Computed values

CCSD(T)//ωB97X-D3(BJ) gives the gas-phase dissociation BH3(AsH3) → BH3 + AsH3 (remark: not checked against measurements) a bond dissociation energy at 0 K of 0.60 eV. B2GP-PLYP-D3(BJ)//ωB97X-D3(BJ) predicts that the gas-phase dissociation BMe3(OH2) → BMe2(OH2) + CH3 (remark: not checked against measurements) has a bond dissociation energy at 0 K of 4.19 eV. B2GP-PLYP-D3(BJ)//ωB97X-D3(BJ) predicts that the gas-phase dissociation Mo(OH)4 → Mo(OH)3 + OH (remark: not checked against measurements) has a bond dissociation energy at 0 K of 3.62 eV. r2SCAN-D4//ωB97X-D3(BJ) gives the gas-phase dissociation W(CO)5(CNMe) → W(CO)5 + CNMe (CNMe: methyl isocyanide) (remark: not checked against measurements) a bond dissociation energy at 0 K of 2.27 eV. r2SCAN-D4//ωB97X-D3(BJ) predicts that the reaction TiF(OH)₃(g) → Ti(OH)₃(g) + F(g) (remark: not checked against measurements) has a bond dissociation energy at 0 K of 6.06 eV. CCSD(T)//ωB97X-D3(BJ) predicts that the gas-phase dissociation CoCl2Br → CoCl2 + Br (remark: not checked against measurements; some of this molecule's thresholds have a large triples correction) has a bond dissociation energy at 0 K of 1.27 eV. ωB97M-V//ωB97X-D3(BJ) gives the gas-phase dissociation IrCp(CO)(PH3) → IrCp(PH3) + CO (remark: not checked against measurements; far from the other functionals) a bond dissociation energy at 0 K of 2.88 eV. B2GP-PLYP-D3(BJ)//ωB97X-D3(BJ) gives the gas-phase dissociation COBr2 → COBr + Br (remark: not checked against measurements) a bond dissociation energy at 0 K of 2.33 eV. ωB97M-V//ωB97X-D3(BJ) gives the gas-phase dissociation Ga(NHMe) → Ga + NHMe (remark: not checked against measurements) a bond dissociation energy at 0 K of 3.31 eV. PBE0-D3(BJ)//ωB97X-D3(BJ) predicts that the reaction Sn(SiCl₃)Cl₃(g) → Sn(SiCl₃)Cl₂(g) + Cl(g) (remark: not checked against measurements) has a bond dissociation energy at 0 K of 3.56 eV. r2SCAN-D4//ωB97X-D3(BJ) gives the gas-phase dissociation InBr3(SMe2) → InBr3 + Me2S (remark: not checked against measurements) a bond dissociation energy at 0 K of 1.11 eV. ωB97M-V//ωB97X-D3(BJ) gives the reaction ClCN(g) → CN(g) + Cl(g) (parent molecule: cyanogen chloride) (remark: not checked against measurements) a bond dissociation energy at 0 K of 4.63 eV. r2SCAN-D4//ωB97X-D3(BJ) gives the gas-phase dissociation SbHCl2 → SbCl2 + H (remark: not checked against measurements) a bond dissociation energy at 0 K of 2.51 eV. B2GP-PLYP-D3(BJ)//ωB97X-D3(BJ) predicts that the gas-phase dissociation SeMeBr → SeBr + CH3 (remark: not checked against measurements) has a bond dissociation energy at 0 K of 2.49 eV. ωB97M-V//ωB97X-D3(BJ) gives the gas-phase dissociation SiCl2BrI → SiCl2Br + I (remark: not checked against measurements) a bond dissociation energy at 0 K of 3.03 eV. ωB97M-V//ωB97X-D3(BJ) gives the reaction NbCl₄(g) → NbCl₃(g) + Cl(g) (remark: not checked against measurements) a bond dissociation energy at 0 K of 4.06 eV.